Computed values

formula & system & theory & remark & shortest bond from adsorbate O to surface In [Å] & shortest bond from adsorbate N to surface O [Å] & largest change in N-O bond length on adsorption [Å] \\
\hline
NO* on bixbyite In$_2$O$_3$(111) fluorinated with 3.4 bridging F per nm² & molecularly adsorbed at 0.56 per nm² & r2SCAN+rVV10 & a self-trapped state could be lower; the gap nearly closes, so it's sensitive to the cell and method; a bond of the surface opens & 2.36 & 1.25 & 0.118 \\